Formula; Space group; System; Functional; Remark; Result
Fe₂Pd₃Pt₂Ni; Pmm2, orthorhombic; -; DFT-r2SCAN; doubtful; mean density of states in a window of roughly ±0.2 eV centred on EF 0.745 states/eV per atom
TaRhCoCd; I-4m2, tetragonal; in the unit cell of TaRhCoZn; DFT-r2SCAN; -; "mean density of states in a window of roughly ±0.2 eV centred on EF 0.355 states/eV per atom; ⟨vF⟩ 5.413 10⁵ m/s; maximum local spin moment 0.002 μB"
famatinite Cu3SbS4; I-42m; +1.6% uniaxial strain along [110], other dimensions held; DFT-PBEsol; -; "mean density of states in a window of roughly ±0.2 eV centred on EF 0.274 states/eV per atom; ΔE vs. the undeformed cell 1.692 meV atom⁻¹; stress along the uniaxial loading direction (positive for tension) 1.903 GPa"
Co₂CuSn₄; C2/m, monoclinic; -; HSE12s; -; mean density of states in a window of roughly ±0.2 eV centred on EF 0.489 states/eV per atom
WMoIrCu; Pmm2, orthorhombic; under uniaxial strain of +2% in the [010] direction; WC; -; "mean density of states in a window of roughly ±0.2 eV centred on EF 0.687 states/eV per atom; ⟨vF⟩ 4.030 10⁵ m/s"
MgTaPdAu; P4mm, tetragonal; -; r2SCAN+rVV10; -; "mean density of states in a window of roughly ±0.2 eV centred on EF 0.598 states/eV per atom; ⟨vF⟩ 5.374 10⁵ m/s"
Ba₂Pt₄Sn₃Bi; P-4m2, tetragonal; -; HISS; -; mean density of states in a window of roughly ±0.2 eV centred on EF 0.421 states/eV per atom
VAg₃; I4/mmm, tetragonal; -; DFT (LDA); not the ground state; "mean density of states in a window of roughly ±0.2 eV centred on EF 1.186 states/eV per atom; ⟨vF⟩ 1.909 10⁵ m/s; spin polarisation in the vicinity of the Fermi level 56.73 %; maximum local spin moment 2.103 μB; magnetocrystalline anisotropy energy (MAE, easy axis positive) 0.031 meV atom⁻¹; MAE per unit volume (positive for easy-axis anisotropy) 0.321 MJ/m³"